amorphous In-Ga-Zn oxide (In:Ga:Zn = 4:2:3), In atom (bonded to 6 O; 3.68 Å from the defect) at interstitial H (charge -1; as a hydroxyl; nearest metals Zn at 2.4 Å, In at 2.6 Å, In at 2.6 Å, In at 3.0 Å and In at 3.0 Å) | HSE06 on r2SCAN geometries (remark: such values missed their lab check, which had only other elements; a learned potential made the glass; it may ionize in a larger cell; metals trap two of the electrons, and in HSE06 such forms are almost never as stable as charge +1; includes a lasting rearrangement of the glass; the sign means little, as η is near 1) | ¹¹⁵In quadrupolar coupling constant C_Q: -235 MHz